When tetragonal TiMgRb₂S₄ (I4̄, No. 82) is calculated with r2SCAN+rVV10, the formation energy is -1.56 eV/atom.

When monoclinic MoNiLi₄O₆ (C2, No. 5) is calculated with r2SCAN+U, the formation energy is -2.05 eV/atom.

We ran r²SCAN on tetragonal Mn₂RaP₂ (I4/mmm, No. 139) and found that its formation energy is -1.00 eV/atom.

We ran r²SCAN on cubic SnCuPdIr (F4̄3m, No. 216) and found that its formation energy is -0.20 eV/atom.

We ran r2SCAN+rVV10 on monoclinic C₆H₅FN₂O₂ (P2₁/c, No. 14) and found that its formation energy is -0.19 eV/atom.

We ran r²SCAN on La2Ni4AgP3 (P-4m2) and found that its formation energy is -0.84 eV/atom.

We ran r²SCAN on orthorhombic PtRhHf₂ (Cmcm, No. 63) and found that its formation energy is -1.06 eV/atom.

When tetragonal Ni₅FeSb (P4/mmm, No. 123) is calculated with r²SCAN, the formation energy is -0.06 eV/atom.

We ran r²SCAN on tetragonal Bi₂AuPd₉ (P4/mmm, No. 123) and found that its formation energy is -0.20 eV/atom.

We ran r²SCAN on TiMnCo (Imma) and found that its formation energy is -0.26 eV/atom.

We ran r²SCAN on rhombohedral PbTl₃K₃O₈ (R3̄m, No. 166) and found that its formation energy is -1.16 eV/atom.

We ran r²SCAN on monoclinic ordered Cs₀.₅Li₀.₅PuF₄ (P2/m, No. 10) and found that its formation energy is -3.71 eV/atom.